{"formula": "LaRhBiO6", "sg": "P312", "xc": "PBEsol", "lowest zone-center optical phonon frequency (negative if imaginary) [cm^-1]": 94.89}